DFT results

CH3N adsorbed on Si-terminated C54-TiSi2(111) | r²SCAN+rVV10//rev-vdW-DF2 (remark: the same calculation in rev-vdW-DF2 missed its lab check) | formation energy (against CH4(g), NH3(g) and H2(g)) 0.46 eV
initially bare InP(110), after adsorbing 10.9 H per nm², 1.47 nm² cell | r²SCAN+rVV10 (remark: a rebuilt layer, which a real surface needn't reach; from a provisional projection) | mean ICOHP of the intact back bonds to In before the modification (surface P bonded to 1 H of the added atoms) -4.69 eV | mean ICOHP of the intact back bonds to In after the modification (surface P bonded to 1 H of the added atoms) -4.32 eV
a 5-atom Ir cluster on Ru(0001), lowest form found, unreacted with the surface | PBEsol (remark: the same calculation in r2SCAN+rVV10 missed its lab check; a larger cell may hold a lower, longer shape) | binding energy per atom against isolated adatoms (positive if bound) 0.63 eV | energy to detach one atom as an isolated adatom 1.16 eV | energy per atom relative to the bulk metal 0.87 eV | binding energy per atom against free atoms (positive if bound) 7.51 eV | energy to split into adsorbed clusters of 3 and 2 atoms 1.48 eV
chlorine interstitial (Cl_i) in a-In-Ga-Zn-O with In:Ga:Zn = 1:2:1, charge -1, as a chloride ion, with Cl bonded to Zn at 2.28 Å, In at 2.94 Å | r2SCAN (remark: a learned potential made the glass) | highest harmonic wavenumber of the defect's atoms, with the host held 256 cm-1 | Bader charge of that Cl -0.69 e
amorphous In-Ga-Zn oxide (In:Ga:Zn = 1:3:2), O atom (of a hydroxyl; neighbours Zn at 2.08 Å (which has 5 O), In at 2.27 Å (6 O), In at 2.32 Å (6 O); H at 0.971 Å; 0.97 Å from the defect) at interstitial H (charge +1; as a hydroxyl; nearest metals Zn at 2.4 Å, In at 2.5 Å, In at 2.8 Å, Ga at 2.9 Å and Zn at 2.9 Å) | LAK with a full core hole on r²SCAN geometries (remark: such values missed their lab check; a learned potential made the glass) | shift of the onset of the O K-edge absorption (relative to the same atom without the defect) 2.16 eV | shift of the centroid of the O K-edge absorption (relative to the same atom without the defect) 0.88 eV
tetragonal P42/nmc phase of ZrO2 in which aluminum replaces 6.25% of the cations, filling consecutive cation planes normal to the polar phase's b axis one at a time, and 1.56% of the oxygen atoms are removed for charge balance, Zr30Al2O63 periodic cell, no epitaxial constraint, relaxed lattice | r2SCAN (remark: not checked against measurements) | shortest edge of the pseudocubic cell 5.081 Å | middle edge of the pseudocubic cell 5.085 Å | longest edge of the pseudocubic cell 5.159 Å
gas-phase dissociative electron attachment e⁻ + HfCl3(acac) → HfCl2(acac) + Cl⁻, acac: acetylacetonato | ωB97M-V//ωB97X-D3(BJ) (remark: not checked against measurements) | thermochemical threshold energy at 0 K 0.83 eV
wurtzite-structure Al0.67Sc0.33N with 8.33% of its cation sites occupied by Lu, stress-free, single Al28Sc16Lu4N48 special quasirandom structure, collective polarization reversal through the hexagonal-BN-like intermediate | r²SCAN+rVV10 (remark: not checked against measurements) | switching barrier 73.9 meV per formula unit | energy of the reversed state relative to the start, with the dopants left in place 3.3 meV per formula unit | spontaneous polarization (half the charge switched along c) 101.8 μC/cm²
calcium- and tantalum-codoped wurtzite GaN, with 16.7% and 8.33% of cation sites occupied, respectively, σ = 0, Ga36Ca8Ta4N48 SQS (one configuration), lowest path found for P reversal of 48 f.u., no constraint on the path | r²SCAN+rVV10 | volume per cation site (at the transition state) 25.36 Å³ | c/a ratio (at the transition state) 1.623 | calculated band gap (at the transition state) 1.60 eV
gas-phase abstraction Pt(acac)2 + OH → Pt(CH3C(O)CHC(CH2)O)(acac) + H2O, acac: acetylacetonate | ωB97X-D3(BJ) | C-H distance (reacting bond in the first reactant) 1.10 Å | C-H Mayer bond order (reacting bond in the first reactant) 0.96 | Hirshfeld charge on the Pt in the first reactant 0.34 e | Hirshfeld charge on the C at the reaction site in the first reactant -0.11 e
polar o-phase (Pca21) Hf0.5Zr0.5O2 (011) film with 8 layers of metal ions and vacuum on both sides, polar c axis, alternating Hf/Zr planes, 3 × (O → 2 F) per 37 Å² surface cell on each side | r²SCAN on r²SCAN+rVV10 geometries (remark: not checked against measurements; includes the effect of the field from its faces' net charge; rough, as the bare film leaves this phase) | energy change from the bare film (per O replaced by 2 F, taking up HF and giving off H2O, negative if favorable) -1.753 eV
yttrium replacing zirconium paired with a vacancy of oxygen at the 180-degree domain wall on (010) in polar orthorhombic (Pca21) ZrO2, opposite sign of tetragonal distortion in the two domains, no polar-layer offset, local Pbca structure, defect of charge +1 at fractional coordinates (0, 0, 0) and (-0.25, -0.25, -0.25) of the paraelectric parent, 3-coordinated oxygen site, wall area 54 Å² per defect | LDA on r²SCAN+rVV10 geometries (remark: not checked against measurements; uncorrected for its images' field, which can attract the wall) | binding energy to the wall (positive if they attract) -0.011 eV | size of its energy difference between the two domains 0.730 eV